DFT results

Compound  Case  Functional  Remark  Result
gas-phase abstraction Zr(N(CH$_3$)$_2$)4 + CH$_3$ → Zr(CH$_3$NCH$_2$)(N(CH$_3$)$_2$)3 + CH$_4$  -  transition-state theory with Eckart tunneling on ωB97M-V//ωB97X-D3(BJ)  not checked against measurements  high-pressure-limit log₁₀(reaction efficiency per collision) at 100 °C -7.7; high-pressure-limit log₁₀(reaction efficiency per collision) at 200 °C -7.0; high-pressure-limit log₁₀(reaction efficiency per collision) at 300 °C -6.4; high-pressure-limit log₁₀(reaction efficiency per collision) at 400 °C -6.0
protolytic elimination of HBr from W(OH)2Br3 + H2O to form W(OH)3Br2 in the gas phase  -  transition-state theory with Eckart tunneling on ωB97M-V//ωB97X-D3(BJ)  this method missed its lab check on rates; strong spin-orbit coupling is left out  high-pressure-limit log₁₀(reaction efficiency per collision) at 100 °C -6.3; high-pressure-limit log₁₀(reaction efficiency per collision) at 200 °C -6.0; high-pressure-limit log₁₀(reaction efficiency per collision) at 300 °C -5.7; high-pressure-limit log₁₀(reaction efficiency per collision) at 400 °C -5.5
gas-phase proton-transfer reaction SiBr$_3$Cl + HCl → SiBr$_2$Cl$_2$ + HBr  -  transition-state theory with Eckart tunneling on ωB97M-V//ωB97X-D3(BJ)  this method missed its lab check on rates  high-pressure-limit log₁₀(reaction efficiency per collision) at 100 °C -27.3; high-pressure-limit log₁₀(reaction efficiency per collision) at 200 °C -22.4; high-pressure-limit log₁₀(reaction efficiency per collision) at 300 °C -19.1; high-pressure-limit log₁₀(reaction efficiency per collision) at 400 °C -16.8
gas-phase protonolysis of CpRh(butadiene) by HI, giving Rh(CH$_2$CHCHCH$_2$)I and CpH  -  transition-state theory with Eckart tunneling on ωB97M-V//ωB97X-D3(BJ)  this method missed its lab check on rates  high-pressure-limit log₁₀(reaction efficiency per collision) at 100 °C -14.3; high-pressure-limit log₁₀(reaction efficiency per collision) at 200 °C -12.3; high-pressure-limit log₁₀(reaction efficiency per collision) at 300 °C -10.9; high-pressure-limit log₁₀(reaction efficiency per collision) at 400 °C -10.0
the gas-phase abstraction CrO2Cl2 + CH3 → CrO2Cl + CH3Cl  -  transition-state theory with Eckart tunneling on ωB97M-V//ωB97X-D3(BJ)  not checked against measurements  high-pressure-limit log₁₀(reaction efficiency per collision) at 100 °C -3.9; high-pressure-limit log₁₀(reaction efficiency per collision) at 200 °C -3.7; high-pressure-limit log₁₀(reaction efficiency per collision) at 300 °C -3.6; high-pressure-limit log₁₀(reaction efficiency per collision) at 400 °C -3.5
gas-phase abstraction Ta(N(CH$_3$)$_2$)5 + CH$_3$ → Ta(CH$_3$NCH$_2$)(N(CH$_3$)$_2$)4 + CH$_4$  -  transition-state theory with Eckart tunneling on ωB97M-V//ωB97X-D3(BJ)  not checked against measurements  high-pressure-limit log₁₀(reaction efficiency per collision) at 100 °C -8.1; high-pressure-limit log₁₀(reaction efficiency per collision) at 200 °C -7.3; high-pressure-limit log₁₀(reaction efficiency per collision) at 300 °C -6.7; high-pressure-limit log₁₀(reaction efficiency per collision) at 400 °C -6.3
gas-phase reaction of RhH(CO)$_3$ with PH$_3$ giving the oxidative-addition product RhH$_2$(PH$_2$)(CO)$_3$  -  transition-state theory with Eckart tunneling on ωB97M-V//ωB97X-D3(BJ)  this method missed its lab check on rates; may be far slower at low pressure  high-pressure-limit log₁₀(reaction efficiency per collision) at 100 °C -5.5; high-pressure-limit log₁₀(reaction efficiency per collision) at 200 °C -5.3; high-pressure-limit log₁₀(reaction efficiency per collision) at 300 °C -5.1; high-pressure-limit log₁₀(reaction efficiency per collision) at 400 °C -5.0
the gas-phase protolysis Rh(EtCp)(chd) + HCOOH → Rh(HCOO)(chd) + EtCpH  EtCpH: 1-ethylcyclopentadiene, chd: 1,3-cyclohexadiene  transition-state theory with Eckart tunneling on ωB97M-V//ωB97X-D3(BJ)  this method missed its lab check on rates  high-pressure-limit log₁₀(reaction efficiency per collision) at 100 °C -21.7; high-pressure-limit log₁₀(reaction efficiency per collision) at 200 °C -18.4; high-pressure-limit log₁₀(reaction efficiency per collision) at 300 °C -16.2; high-pressure-limit log₁₀(reaction efficiency per collision) at 400 °C -14.6
gas-phase proton-transfer reaction WOCl$_3$I + HI → WOCl$_2$I$_2$ + HCl  -  transition-state theory with Eckart tunneling on ωB97M-V//ωB97X-D3(BJ)  this method missed its lab check on rates  high-pressure-limit log₁₀(reaction efficiency per collision) at 100 °C -12.5; high-pressure-limit log₁₀(reaction efficiency per collision) at 200 °C -10.8; high-pressure-limit log₁₀(reaction efficiency per collision) at 300 °C -9.7; high-pressure-limit log₁₀(reaction efficiency per collision) at 400 °C -8.9
gas-phase abstraction channel Cu(iPr-amd) + O → Cu(CH$_3$CH(CH$_3$)NC(CH$_3$)NC(CH$_3$)CH$_3$) + OH  iPr-amd: N,N'-diisopropylacetamidinate  transition-state theory with Eckart tunneling on ωB97M-V//ωB97X-D3(BJ)  not checked against measurements; in ωB97M-V at 300 °C it's limited by collisions, so only an upper bound; overstated, as the saddle lies below the reactants; the pair may be trapped as a complex  high-pressure-limit log₁₀(reaction efficiency per collision) at 100 °C 0.0; high-pressure-limit log₁₀(reaction efficiency per collision) at 200 °C 0.0; high-pressure-limit log₁₀(reaction efficiency per collision) at 300 °C 0.0; high-pressure-limit log₁₀(reaction efficiency per collision) at 400 °C 0.0
the gas-phase reaction WCl5 + Si(NH2)(OSiH3)3 → W(NHSi(OSiH3)3)Cl4 + HCl  second reactant: a molecular model of an amino group on oxide; surface modeled: silicon oxynitride  transition-state theory with Eckart tunneling on ωB97M-V//ωB97X-D3(BJ)  not checked against measurements; strong spin-orbit coupling is left out  high-pressure-limit log₁₀(reaction efficiency per collision) at 100 °C -7.7; high-pressure-limit log₁₀(reaction efficiency per collision) at 200 °C -7.6; high-pressure-limit log₁₀(reaction efficiency per collision) at 300 °C -7.6; high-pressure-limit log₁₀(reaction efficiency per collision) at 400 °C -7.5
gas-phase ligand exchange Cu(P(CH3)3)(acac) + Zn(C2H5)2 → Cu(P(CH3)3)(C2H5) + Zn(C2H5)(acac)  acac: acetylacetonate  transition-state theory with Eckart tunneling on ωB97M-V//ωB97X-D3(BJ)  not checked against measurements; a lower saddle may exist; overstated, as the saddle lies below the reactants; another path may be far faster  high-pressure-limit log₁₀(reaction efficiency per collision) at 100 °C -4.0; high-pressure-limit log₁₀(reaction efficiency per collision) at 200 °C -4.8; high-pressure-limit log₁₀(reaction efficiency per collision) at 300 °C -5.3; high-pressure-limit log₁₀(reaction efficiency per collision) at 400 °C -5.6
gas-phase proton-transfer reaction Ni(CH$_2$CHCH$_2$)$_2$ + CH$_3$CH$_2$OH → Ni(CH$_2$CHCH$_2$)(CH$_3$CH$_2$O) + CH$_3$CHCH$_2$  -  transition-state theory with Eckart tunneling on ωB97M-V//ωB97X-D3(BJ)  this method missed its lab check on rates  high-pressure-limit log₁₀(reaction efficiency per collision) at 100 °C -12.3; high-pressure-limit log₁₀(reaction efficiency per collision) at 200 °C -10.9; high-pressure-limit log₁₀(reaction efficiency per collision) at 300 °C -9.9; high-pressure-limit log₁₀(reaction efficiency per collision) at 400 °C -9.3
gas-phase proton-transfer reaction ReCl$_5$ + HI → ReCl$_4$I + HCl  -  transition-state theory with Eckart tunneling on ωB97M-V//ωB97X-D3(BJ) (ωB97X-V for some structures)  this method missed its lab check on rates; strong spin-orbit coupling is left out  high-pressure-limit log₁₀(reaction efficiency per collision) at 100 °C -7.3; high-pressure-limit log₁₀(reaction efficiency per collision) at 200 °C -6.6; high-pressure-limit log₁₀(reaction efficiency per collision) at 300 °C -6.0; high-pressure-limit log₁₀(reaction efficiency per collision) at 400 °C -5.6
ligand exchange Pt(acac)2 + SiH$_2$I$_2$ → Pt(acac)I + SiH$_2$IOC(CH$_3$)(CHC(CH$_3$)(O)) in the gas phase  acac: acetylacetonate  transition-state theory with Eckart tunneling on ωB97M-V//ωB97X-D3(BJ)  not checked against measurements; a lower saddle may exist; the pair may be trapped as a complex  high-pressure-limit log₁₀(reaction efficiency per collision) at 100 °C -20.3; high-pressure-limit log₁₀(reaction efficiency per collision) at 200 °C -17.2; high-pressure-limit log₁₀(reaction efficiency per collision) at 300 °C -15.2; high-pressure-limit log₁₀(reaction efficiency per collision) at 400 °C -13.8
vapor-phase conversion of PtCl2(CO)2 and Al(C2H5)3 into Pt(C2H5)Cl(CO)2 and Al(C2H5)2Cl by exchange of ligands  -  transition-state theory with Eckart tunneling on ωB97M-V//ωB97X-D3(BJ)  not checked against measurements; overstated, as the saddle lies below the reactants  high-pressure-limit log₁₀(reaction efficiency per collision) at 100 °C -6.1; high-pressure-limit log₁₀(reaction efficiency per collision) at 200 °C -6.3; high-pressure-limit log₁₀(reaction efficiency per collision) at 300 °C -6.3; high-pressure-limit log₁₀(reaction efficiency per collision) at 400 °C -6.4
the gas-phase abstraction Ta(CH3O)5 + F → Ta(CH3O)4(HCHO) + HF  -  transition-state theory with Eckart tunneling on ωB97M-V//ωB97X-D3(BJ)  not checked against measurements; in ωB97M-V at 300 °C it's limited by collisions, so only an upper bound; overstated, as the saddle lies below the reactants  high-pressure-limit log₁₀(reaction efficiency per collision) at 100 °C 0.0; high-pressure-limit log₁₀(reaction efficiency per collision) at 200 °C 0.0; high-pressure-limit log₁₀(reaction efficiency per collision) at 300 °C 0.0; high-pressure-limit log₁₀(reaction efficiency per collision) at 400 °C 0.0
gas-phase proton-transfer reaction GeCl$_4$ + HN(CH$_3$)$_2$ → GeCl$_3$N(CH$_3$)$_2$ + HCl  -  transition-state theory with Eckart tunneling on ωB97M-V//ωB97X-D3(BJ)  this method missed its lab check on rates  high-pressure-limit log₁₀(reaction efficiency per collision) at 100 °C -9.0; high-pressure-limit log₁₀(reaction efficiency per collision) at 200 °C -8.3; high-pressure-limit log₁₀(reaction efficiency per collision) at 300 °C -7.8; high-pressure-limit log₁₀(reaction efficiency per collision) at 400 °C -7.5
gas-phase reaction Ir(acac)(cod) + SiHCl$_3$ = Ir(SiCl$_3$)(cod) + acacH  Hacac: acetylacetone (enol), acac: acetylacetonate, cod: 1,5-cyclooctadiene  transition-state theory with Eckart tunneling on ωB97M-V//ωB97X-D3(BJ)  not checked against measurements  high-pressure-limit log₁₀(reaction efficiency per collision) at 100 °C -11.6; high-pressure-limit log₁₀(reaction efficiency per collision) at 200 °C -9.6; high-pressure-limit log₁₀(reaction efficiency per collision) at 300 °C -8.9; high-pressure-limit log₁₀(reaction efficiency per collision) at 400 °C -8.5
gas-phase proton-transfer reaction Sn(CH$_3$)$_4$ + HBr → Sn(CH$_3$)$_3$Br + CH$_4$  -  transition-state theory with Eckart tunneling on ωB97M-V//ωB97X-D3(BJ)  this method missed its lab check on rates  high-pressure-limit log₁₀(reaction efficiency per collision) at 100 °C -14.2; high-pressure-limit log₁₀(reaction efficiency per collision) at 200 °C -11.9; high-pressure-limit log₁₀(reaction efficiency per collision) at 300 °C -10.5; high-pressure-limit log₁₀(reaction efficiency per collision) at 400 °C -9.4
gas-phase ligand exchange Mo((CH3)3CN)2(N(CH3)2)2 + BH3 → MoH((CH3)3CN)2(N(CH3)2) + BH2N(CH3)2  -  transition-state theory with Eckart tunneling on ωB97M-V//ωB97X-D3(BJ)  not checked against measurements; in ωB97M-V at 300 °C it's limited by collisions, so only an upper bound; overstated, as the saddle lies below the reactants  high-pressure-limit log₁₀(reaction efficiency per collision) at 100 °C 0.0; high-pressure-limit log₁₀(reaction efficiency per collision) at 200 °C 0.0; high-pressure-limit log₁₀(reaction efficiency per collision) at 300 °C 0.0; high-pressure-limit log₁₀(reaction efficiency per collision) at 400 °C 0.0
the gas-phase protolysis Hf(N(CH3)2)3Cp + HI → Hf(N(CH3)2)3I + CpH  -  transition-state theory with Eckart tunneling on ωB97M-V//ωB97X-D3(BJ)  this method missed its lab check on rates; a far lower saddle may exist  high-pressure-limit log₁₀(reaction efficiency per collision) at 100 °C -21.0; high-pressure-limit log₁₀(reaction efficiency per collision) at 200 °C -17.5; high-pressure-limit log₁₀(reaction efficiency per collision) at 300 °C -15.2; high-pressure-limit log₁₀(reaction efficiency per collision) at 400 °C -13.7
the gas-phase silylation IrCl(CO)3 + SiH2Cl2 → Ir(SiHCl2)(CO)3 + HCl  -  transition-state theory with Eckart tunneling on ωB97M-V//ωB97X-D3(BJ)  not checked against measurements  high-pressure-limit log₁₀(reaction efficiency per collision) at 100 °C -11.8; high-pressure-limit log₁₀(reaction efficiency per collision) at 200 °C -10.5; high-pressure-limit log₁₀(reaction efficiency per collision) at 300 °C -9.6; high-pressure-limit log₁₀(reaction efficiency per collision) at 400 °C -9.0
gas-phase oxidative addition Mo(EtCp)2 + SiH4 → MoH(EtCp)2(SiH3)  -  transition-state theory with Eckart tunneling on ωB97M-V//ωB97X-D3(BJ)  this method missed its lab check on rates; spin-contaminated; needs a change of spin, so may be far slower; another path, which needs no crossing of spins, may set the rate; may be far slower at low pressure  high-pressure-limit log₁₀(reaction efficiency per collision) on the singlet PES at 100 °C -10.3; high-pressure-limit log₁₀(reaction efficiency per collision) on the singlet PES at 200 °C -9.0; high-pressure-limit log₁₀(reaction efficiency per collision) on the singlet PES at 300 °C -8.2; high-pressure-limit log₁₀(reaction efficiency per collision) on the singlet PES at 400 °C -7.5